Computed values

MACE-MPA-0 (machine-learned potential) gives TaNbC2 (P-6m2) a c<sub>44</sub> of 138.9 GPa.
MACE-MPA-0 (machine-learned potential) gives LaPd<sub>2</sub>Zn (P6<sub>3</sub>/mmc) a c<sub>44</sub> of 25.98 GPa, a VRH Poisson's ratio of 0.329, a polycrystalline longitudinal elastic wave velocity v<sub>l</sub> of 3.700 km/s, a v<sub>t</sub> (polycrystal) of 1.867 km/s and a θ<sub>D</sub> from elastic constants of 226.4 K.
DFT (PBEsol) predicts that In5PAs4 (R3m) (remark: doubtful) has a c<sub>44</sub> of 23.49 GPa, a VRH Poisson's ratio of 0.304, an empirically predicted hardness H<sub>V</sub> of 3.922 GPa, a polycrystalline longitudinal elastic wave velocity v<sub>l</sub> of 4.120 km/s, a v<sub>t</sub> (polycrystal) of 2.187 km/s and a θ<sub>D</sub> from elastic constants of 240.6 K.
PET-OMat-S (machine-learned potential) gives Ru<sub>2</sub>PtNi (P3m1) a c<sub>44</sub> of 70.03 GPa, a VRH Poisson's ratio of 0.327, a polycrystalline longitudinal elastic wave velocity v<sub>l</sub> of 5.229 km/s, a v<sub>t</sub> (polycrystal) of 2.654 km/s and a θ<sub>D</sub> from elastic constants of 370.6 K.